DFT results

crystal; space group; system; functional; remark; result
monoclinic hafnium dioxide; -; Tiᵢ, net magnetization 1 μB (q = +1), 0 μB (q = 0); HSE; the spin is unsure; "mass-weighted displacement ΔQ between charge states +1 and 0 2.71 amu^½ Å; largest single-atom relaxation between charge states +1 and 0 0.17 angstrom"
beta-trisilicon tetranitride; -; V_N-Ge_Si associate, N site, CN = 3 (Si), d_avg = 1.73 Å, M = 0 μB (q = +3), 1 μB (q = +2); HSE; one charge is never the lowest (negative U); "mass-weighted displacement ΔQ between charge states +3 and +2 6.40 amu^½ Å; largest single-atom relaxation between charge states +3 and +2 0.72 angstrom"
α-quartz silicon(IV) oxide; P3₂21, trigonal; Hᵢ-Hf_Si associate, net magnetization 1 μB (q = 0), 0 μB (q = -1), metastable geometry for q = -1; HSE; one charge is never the lowest (negative U); "mass-weighted displacement ΔQ between charge states 0 and -1 6.30 amu^½ Å; largest single-atom relaxation between charge states 0 and -1 0.86 angstrom"
4H-carborundum; -; Cᵢ, net magnetization 2 μB (q = 0), 1 μB (q = -1), metastable geometry for q = -1; HISS; the spin is unsure; "mass-weighted displacement ΔQ between charge states 0 and -1 0.63 amu^½ Å; largest single-atom relaxation between charge states 0 and -1 0.05 angstrom"
diamond cubic elemental silicon; Fd-3m, cubic; Mg_Si, net magnetization 1 μB (q = -1), 0 μB (q = -2); HSE; -; "mass-weighted displacement ΔQ between charge states -1 and -2 1.34 amu^½ Å; largest single-atom relaxation between charge states -1 and -2 0.14 angstrom"